Calculated properties

formula; system; functional; remark; result
gaseous MoCpMe(CO); name: carbonyl(cyclopentadienyl)(methyl)molybdenum; CCSD(T)//ωB97X-D3(BJ); not checked against measurements; vertical photodetachment energy of the anion 1.67 eV
gaseous PtMe3(NH2); name: amidotrimethylplatinum; r2SCAN-D4//ωB97X-D3(BJ); "not checked against measurements; lacks the spin-orbit correction"; vertical photodetachment energy of the anion 2.94 eV
gaseous Mo(NH3); name: amminemolybdenum; ωB97M-V//ωB97X-D3(BJ); not checked against measurements; vertical electron detachment energy of the weakly bound anionic fragment complex 0.86 eV
gaseous CoCl(CO)3; name: tricarbonylchlorocobalt; CCSD(T)//ωB97X-D3(BJ); "not checked against measurements; spin-contaminated"; vertical photodetachment energy of the anion 2.56 eV
gaseous Mo(PMe3); name: (trimethylphosphine)molybdenum; r2SCAN-D4//ωB97X-D3(BJ); not checked against measurements; vertical electron detachment energy of the weakly bound anionic fragment complex 0.44 eV
gaseous Ru(NH2)(hfac)(CO)2; name: amidodicarbonyl(hexafluoroacetylacetonato)ruthenium; ωB97M-V//ωB97X-D3(BJ); "not checked against measurements; spin-contaminated"; vertical photodetachment energy of the anion 3.31 eV
gaseous MnCp(C2Me2)(CO); name: (2-butyne)(carbonyl)(cyclopentadienyl)manganese; B2GP-PLYP-D3(BJ)//ωB97X-D3(BJ); "not checked against measurements; a ground state's spin is unsure"; vertical photodetachment energy of the anion 1.14 eV
gaseous CoCp(C2Me2); name: (2-butyne)(cyclopentadienyl)cobalt; ωB97M-V//ωB97X-D3(BJ); not checked against measurements; vertical photodetachment energy of the anion 0.73 eV
gaseous V(NtBu)Br3; name: tribromo(tert-butylimido)vanadium; ωB97M-V//ωB97X-D3(BJ); "not checked against measurements; far from the other functionals; the double hybrid and the other functionals disagree"; vertical photodetachment energy of the anion 3.68 eV
gaseous MoF2Cl4; name: tetrachlorodifluoromolybdenum; ωB97M-V//ωB97X-D3(BJ); "not checked against measurements; unsure, as CCSD(T) disagrees"; vertical photodetachment energy of the anion 5.39 eV